Formula  Theory  Result
Cu(P(CH3)3)Cp adsorbed on Al/Cu-terminated η2-CuAl(001) (axes b < c < a)  rev-vdW-DF2  shortest bond from adsorbate Cu to surface Al 2.46 Å; shortest bond from adsorbate Cu to surface Cu 2.61 Å; shortest bond from adsorbate C to surface Al 2.21 Å; Cu-P bond length within the adsorbate 2.32 Å; longest C-P bond length within the adsorbate 1.84 Å; longest C-C bond length within the adsorbate 1.46 Å
Cu(C2H4) on the θ-CuAl2(101) surface terminated by Al and Cu  rev-vdW-DF2  shortest bond from adsorbate Cu to surface Al 2.47 Å; shortest bond from adsorbate Cu to surface Cu 2.57 Å; longest Cu-C bond length within the adsorbate 2.19 Å; C-H bond length within the adsorbate 1.09 Å; C-C bond length within the adsorbate 1.37 Å